Computed values

Hg2SSe [I-42d] | DFT (PBEsol) (remark: without LO-TO splitting) | highest Γ-point phonon frequency 263 1/cm
K2HgCl4 [C2/m], (010) surface plane, 6.2 Å thin film | DFT (PBEsol) | VBM depth below vacuum 5.60 eV
W2CrSe4Te2 [P3m1], neutral Se vacancy (site 3 of 4), 36-atom cell | r2SCAN+rVV10 (remark: doubtful) | mean radial shift ⟨Δr⟩ of the defect's first neighbours (negative if inward) -0.089 Å | maximum host-atom displacement 0.342 Å
Cs6Li9SBr14 [Cm] | HSE06 hybrid DFT | lattice constant a 15.61 Å | unit-cell parameter b 13.54 Å | unit cell dimension c 10.07 Å
Mg3ZnAl3 [P63/m], (10-11) surface plane, 7.7 Å thin film | vdW-DF2 (remark: doubtful: it includes the strain energy of another functional's geometry) | surface energy σ 0.50 J/m2
MgFeF4 [C2/c], Cl on the F site (next to 1 Fe and 2 Mg), 1-in-16 replacement | r2SCAN+rVV10 | calculated largest energy gap near the Fermi level 1.583 eV | calculated gap between the highest occupied and lowest unoccupied levels 0.926 eV
Y2CoNi3As4 [C222] | r2SCAN+rVV10 | DOS within ~0.4 eV of EF 0.330 states/eV per atom | near-EF spin polarization 4.94 % | max. atomic spin moment ms 1.395 μ_B
Hf2PtS3Se3, isolated sheet | HSE06 hybrid DFT | electron affinity (EA) 4.53 eV
CuPN2 [I-42d], V substituting for Cu, 1 in 8 | B3LYP | calculated largest energy gap near the Fermi level 1.235 eV | calculated gap between the highest occupied and lowest unoccupied levels 1.192 eV | total spin moment per cell 4 μ_B | max. atomic spin moment ms 2.956 μ_B
NdPdGe2 [Cmcm] | DFT (PBEsol) | lattice constant a 4.252 Å | unit-cell parameter b 17.34 Å | unit cell dimension c 4.330 Å | density 8.235 g/cm3 | average nearest-neighbor distance ⟨dNN⟩ 2.648 Å | average distance between Ge and its 3 nearest neighbours 2.488 Å
CaAg2GeS4 [I222], (100) surface plane, 6.8 Å thin film | BEEF-vdW (remark: doubtful: it includes the strain energy of another functional's geometry) | surface energy σ 0.17 J/m2
stannite Cu2ZnGeS4 [I-42m], Cr substituting for Ge, 1 in 5 | PBEsol+DMFT | maximum dynamically screened moment of a d shell in the paramagnetic state 2.439 μ_B | largest instantaneous d-shell magnetic moment 2.835 μ_B